Simulation summary

| Crystal | Space group | Theory | Lightness in the CIE L*a*b* color space | CIE a* | CIELAB b* | Chroma (C*ab) |
|---|---|---|---|---|---|---|
| Ca3Ga4Al4 | Immm | r²SCAN | 84 | 1 | -1 | 2 |
| tetragonal Sr2RhZn4Ga3 | P-4m2, #115 | r²SCAN | 81 | -1 | 1 | 2 |
| rhombohedral La4MgZn2 | R-3m, #166 | r²SCAN | 82 | -1 | -1 | 1 |
| tetragonal BaPdPtIn2 | P4/nmm, #129 | r²SCAN | 82 | -2 | 16 | 17 |
| monoclinic AgPbBr4 | P21/c, #14 | r2SCAN+rVV10 | 36 | 4 | -3 | 5 |
| hexagonal LaIn3 | P63/mmc, #194 | r²SCAN | 88 | -1 | 4 | 5 |
| monoclinic Y2ScHfAs4 | P2/m, #10 | r²SCAN | 68 | -2 | -3 | 4 |
| cubic Laves phase PuRu2 | - | r²SCAN | 85 | -1 | 4 | 4 |
| LaRh6SiSb3 | P-6m2 | r²SCAN | 78 | -3 | 1 | 4 |
| Mg2IrCu3 | R-3m | r²SCAN | 83 | -1 | 0.00 | 1 |
| monoclinic Sc3PTe2 | C2/m, #12 | r²SCAN | 61 | 3 | -1 | 3 |
| Ti3Nb3Al2 | Pmmm | r²SCAN | 82 | -1 | 4 | 5 |
| A15 Mo3Os | Pm-3n, #223 | r²SCAN | 85 | 2 | 1 | 2 |
| La4Ir3 | R-3m | r²SCAN | 76 | 0.00 | 2 | 2 |
| LaZnIn3 | I-4m2 | r²SCAN | 82 | 1 | -1 | 1 |
| orthorhombic YNiRh | Imma, #74 | r²SCAN | 81 | -1 | 1 | 2 |